Calculated properties

* wurtzite Zn0.67Mg0.33O(0001) capacitor with B-terminated TiB2(0001) electrodes under short-circuit boundary conditions, 8 cation planes thick, ordered alloy with zigzag chains of the rarer cation, AlB2-type TiB2 strained to fit the film, abrupt single-domain model: PBEsol with a finer k-mesh on r2SCAN+rVV10 geometries (remark: the same calculation in r2SCAN+rVV10 missed its lab check; the electrode is strained by up to 7.3%; an electrode reconstructed; carriers spilled into the film in r2SCAN+rVV10, so barriers and fields reflect a pinned band edge, not the interface; includes any change in the interface's bonding) change in electron Schottky barrier height on polarization reversal (P away from minus toward the electrode) -2.07 eV
* a shorted capacitor of polar (Pca21) HfO2 (001) between Ti-ended TiN(111) electrodes, 8 cation planes thick, rock-salt TiN strained to fit the film, abrupt single-domain model, polarization counted from cubic fluorite, with 1 O removed for each outermost cation at its top interface, at the bottom electrode: TASK on r2SCAN+rVV10 geometries (remark: the same calculation in r2SCAN+rVV10 missed its lab check; electrons in the film probably pin an interface's barrier; includes any change in the interface's bonding) change in electron Schottky barrier height on polarization reversal (P away from minus toward the electrode) -0.30 eV
* a shorted capacitor of tetragonal (P4mm) PbZr0.5Ti0.5O3 (001) between O-ended RuO2(101) electrodes, 11 cation planes thick, ending in (Zr,Ti)O2, ordered alloy, rutile RuO2 strained to fit the film, abrupt single-domain model: r2SCAN+rVV10 (remark: this method missed its lab check; the electrode is strained by up to 5.5%; an electrode reconstructed; sensitive to spin; includes any change in the interface's bonding) change in electron Schottky barrier height on polarization reversal (P away from minus toward the electrode) 1.18 eV, effective electrode screening length (λ_eff) 0.083 angstrom
* tetragonal (P4mm) PbTiO3(001) sandwiched between short-circuited Ir(001) electrodes, 16 cation planes thick, ending in TiO2 below and PbO above, fcc Ir strained to fit the film, abrupt single-domain model, at the bottom electrode: PBEsol on r2SCAN+rVV10 geometries (remark: the same calculation in r2SCAN+rVV10 missed its lab check; carriers spilled into the film in r2SCAN+rVV10, so barriers and fields reflect a pinned band edge, not the interface; includes any change in the interface's bonding) change in electron Schottky barrier height on polarization reversal (P away from minus toward the electrode) 1.00 eV
* wurtzite-phase Zn0.67Mg0.33O (0001) layer between two grounded C-terminated TiC (111) contacts, 8 cation planes thick, ordered alloy with zigzag chains of the rarer cation, rock-salt TiC strained to fit the film, single domain: LDA on r2SCAN+rVV10 geometries (remark: the same calculation in r2SCAN+rVV10 missed its lab check; the electrode is strained by up to 6.1%; an electrode reconstructed; an interface reacted; a band edge may be pinned at the Fermi level; includes any change in the interface's bonding) change in electron Schottky barrier height on polarization reversal (P away from minus toward the electrode) 1.06 eV
* Pca2_1 Hf0.5Zr0.5O2(111) ferroelectric capacitor with Ir(111) electrodes under short-circuit boundary conditions, 6 cation planes thick, ordered alloy, fcc Ir strained to fit the film, abrupt single-domain model, polarization counted from cubic fluorite, with 1 O added for each outermost cation at its top interface, at the bottom electrode: PBEsol on r2SCAN+rVV10 geometries (remark: the same calculation in r2SCAN+rVV10 missed its lab check; includes any change in the interface's bonding) change in electron Schottky barrier height on polarization reversal (P away from minus toward the electrode) -0.12 eV
* wurtzite-phase Al0.67Sc0.33N (0001) layer between two grounded Ti-terminated TiN (111) contacts, 8 cation planes thick, ordered alloy with zigzag chains of the rarer cation, rock-salt TiN strained to fit the film, abrupt single-domain model, with Al in place of all the outermost cations at its top interface, at the bottom electrode: TASK on r2SCAN+rVV10 geometries (remark: the same calculation in r2SCAN+rVV10 missed its lab check; the electrode is strained by up to 5.6%; includes any change in the interface's bonding) change in electron Schottky barrier height on polarization reversal (P away from minus toward the electrode) -1.29 eV
* zero-bias MIM junction of FE Hf0.5Zr0.5O2(111) (Pca2_1) with Ru(0001) on both sides, 6 cation planes thick, ordered alloy, hcp Ru strained to fit the film, single domain, polarization counted from cubic fluorite, with Ga in place of all the outermost cations and 1/2 O removed for each outermost cation at its top interface, at the top electrode: LDA on r2SCAN+rVV10 geometries (remark: the same calculation in r2SCAN+rVV10 missed its lab check; an interface reacted; includes any change in the interface's bonding) change in electron Schottky barrier height on polarization reversal (P away from minus toward the electrode) -0.44 eV
* zero-bias MIM junction of FE Hf0.5Zr0.5O2(001) (Pca2_1) with Mo(110) on both sides, 8 cation planes thick, ordered alloy, bcc Mo strained to fit the film, abrupt single-domain model, polarization counted from cubic fluorite, with Mg in place of all the outermost cations and 1 O removed for each outermost cation at its top interface, at the bottom electrode: PBEsol on r2SCAN+rVV10 geometries (remark: the same calculation in r2SCAN+rVV10 missed its lab check; includes any change in the interface's bonding) change in electron Schottky barrier height on polarization reversal (P away from minus toward the electrode) 0.29 eV
* short-circuited LaNiO3(001)/ZrO2(001)/LaNiO3(001) capacitor with a polar Pca2_1 film and LaO-terminated electrodes, 8 cation planes thick, cubic perovskite LaNiO3 strained to fit the film, abrupt single-domain model, polarization counted from cubic fluorite: spin-polarized r2SCAN+rVV10 on geometries relaxed without spin (remark: the same calculation in r2SCAN+rVV10 missed its lab check; the electrode is strained by up to 5.7%; an electrode reconstructed; includes any change in the interface's bonding) change in electron Schottky barrier height on polarization reversal (P away from minus toward the electrode) 0.40 eV
* (0001)-oriented wurtzite-type AlN between Ru(0001) electrodes at zero bias, 8 cation planes thick, hcp Ru strained to fit the film, abrupt single-domain model, with 1/3 H added for each outermost cation at its top interface, at the top electrode: TASK on r2SCAN+rVV10 geometries (remark: the same calculation in r2SCAN+rVV10 missed its lab check; sensitive to the k-mesh; includes any change in the interface's bonding) change in electron Schottky barrier height on polarization reversal (P away from minus toward the electrode) 0.03 eV
* short-circuited HfN(111)/HfO2(001)/HfN(111) capacitor with a polar Pca2_1 film and Hf-terminated electrodes, 8 cation planes thick, rock-salt HfN strained to fit the film, abrupt single-domain model, polarization counted from cubic fluorite: TASK on r2SCAN+rVV10 geometries (remark: the same calculation in r2SCAN+rVV10 missed its lab check; the electrode is strained by up to 5.8%; includes any change in the interface's bonding) change in electron Schottky barrier height on polarization reversal (P away from minus toward the electrode) -0.74 eV
* wurtzite Ga0.67Sc0.33N(0001) capacitor with W-terminated WN(0001) electrodes under short-circuit boundary conditions, 8 cation planes thick, ordered alloy with zigzag chains of the rarer cation, NiAs-type WN strained to fit the film, single domain: r2SCAN+rVV10 (remark: this method missed its lab check; an interface reacted; includes any change in the interface's bonding) change in electron Schottky barrier height on polarization reversal (P away from minus toward the electrode) -0.03 eV, effective electrode screening length (λ_eff) -0.001 angstrom
* short-circuited TiN(111)/ZrO2(001)/TiN(111) capacitor with a polar Pca2_1 film and Ti-terminated electrodes, 8 cation planes thick, rock-salt TiN strained to fit the film, abrupt single-domain model, polarization counted from cubic fluorite, with 1/2 O removed and 1/2 N added for each outermost cation at its top interface, at the bottom electrode: spin-polarized r2SCAN+rVV10 on geometries relaxed without spin (remark: the same calculation in r2SCAN+rVV10 missed its lab check; a band edge is near the Fermi level in r2SCAN+rVV10, so carriers may spill into the film; electrons in the film probably pin an interface's barrier; includes any change in the interface's bonding) change in electron Schottky barrier height on polarization reversal (P away from minus toward the electrode) 0.58 eV
* a shorted capacitor of wurtzite Al0.86B0.14N (0001) between Cu(111) electrodes, 8 cation planes thick, ordered alloy with zigzag chains of the rarer cation, fcc Cu strained to fit the film, abrupt single-domain model: PBEsol with a finer k-mesh on r2SCAN+rVV10 geometries (remark: the same calculation in r2SCAN+rVV10 missed its lab check; the electrode is strained by up to 6.1%; includes any change in the interface's bonding) change in electron Schottky barrier height on polarization reversal (P away from minus toward the electrode) 0.56 eV
* short-circuited TaC(111)/Hf0.5Zr0.5O2(001)/TaC(111) capacitor with a polar Pca2_1 film and Ta-terminated electrodes, 8 cation planes thick, ordered alloy, rock-salt TaC strained to fit the film, abrupt single-domain model, polarization counted from cubic fluorite: PBEsol on r2SCAN+rVV10 geometries (remark: the same calculation in r2SCAN+rVV10 missed its lab check; includes any change in the interface's bonding) change in electron Schottky barrier height on polarization reversal (P away from minus toward the electrode) -0.71 eV
* metal-ferroelectric-metal stack of (001)-oriented Pca2_1 Hf0.5Zr0.5O2 and Si-terminated CoSi2(001) at zero bias, 8 cation planes thick, ordered alloy, fluorite-type CoSi2 strained to fit the film, abrupt single-domain model, polarization counted from cubic fluorite, with 1/2 O removed and 1/2 F added for each outermost cation at its top interface, at the bottom electrode: r2SCAN+rVV10 (remark: this method missed its lab check; the electrode is strained by up to 5.1%; includes any change in the interface's bonding) change in electron Schottky barrier height on polarization reversal (P away from minus toward the electrode) 0.12 eV, effective electrode screening length (λ_eff) 0.009 angstrom
* a shorted capacitor of polar (Pca21) Hf0.5Zr0.5O2 (001) between Ta-ended TaN(111) electrodes, 8 cation planes thick, ordered alloy, rock-salt TaN strained to fit the film, abrupt single-domain model, polarization counted from cubic fluorite, with 1 O added for each outermost cation at its top interface, at the bottom electrode: spin-polarized r2SCAN+rVV10 on geometries relaxed without spin (remark: the same calculation in r2SCAN+rVV10 missed its lab check; an electrode reconstructed; includes any change in the interface's bonding) change in electron Schottky barrier height on polarization reversal (P away from minus toward the electrode) -0.82 eV
* RuAl/Hf0.5Zr0.5O2/RuAl capacitor (polar Pca2_1 (001) film, (110) electrodes, short-circuited), 8 cation planes thick, ordered alloy, CsCl-type RuAl strained to fit the film, abrupt single-domain model, polarization counted from cubic fluorite, with 1/2 H added for each outermost cation at its top interface, at the bottom electrode: RPBE on r2SCAN+rVV10 geometries (remark: the same calculation in r2SCAN+rVV10 missed its lab check; includes any change in the interface's bonding) change in electron Schottky barrier height on polarization reversal (P away from minus toward the electrode) -0.08 eV